We ran r²SCAN on LaMg5In7 [Imm2] and found that its cell volume per atom is 24.4 Å^3/atom.

We ran r²SCAN on Hf7As4 [C2/m] and found that its cell volume per atom is 19.1 Å^3/atom.

We ran r²SCAN on LaPt2Ge2 [P2_1/m] and found that its cell volume per atom is 19.5 Å^3/atom.

We ran r²SCAN on ScZrFeGe2 [C2/m] and found that its cell volume per atom is 17.3 Å^3/atom.

We ran r²SCAN+rVV10 on UHBr6 [P-1] and found that its cell volume per atom is 30.6 Å^3/atom.

When LiCe5S8 [I-4] is calculated with r²SCAN, the cell volume per atom is 22.9 Å^3/atom.

When ZrAgAl [Cmcm] is calculated with r²SCAN, the cell volume per atom is 18.4 Å^3/atom.

When Ni5RuAl6 [Cmmm] is calculated with r²SCAN, the cell volume per atom is 12.0 Å^3/atom.

We ran r²SCAN+U on Mn3W(PO4)6 [R3] and found that its cell volume per atom is 12.2 Å^3/atom.

When Ca4SbAsI2 [P2/m] is calculated with r²SCAN+rVV10, the cell volume per atom is 32.3 Å^3/atom.

When Fe2VBr8 [C2/m] is calculated with r²SCAN+U+rVV10, the cell volume per atom is 29.4 Å^3/atom.

We ran r²SCAN on Zr3Ni6P5 [Pmmn] and found that its cell volume per atom is 13.2 Å^3/atom.

When Ba2AcNpN4 [P2/m] is calculated with r²SCAN, the cell volume per atom is 19.5 Å^3/atom.

When Y3Rh2PtZn3 [P-62m] is calculated with r²SCAN, the cell volume per atom is 19.0 Å^3/atom.

We ran r²SCAN+rVV10 on MgSnN [C2/m] and found that its cell volume per atom is 17.9 Å^3/atom.

We ran r²SCAN+rVV10 on LiAcI4 [C2/m] and found that its cell volume per atom is 41.9 Å^3/atom.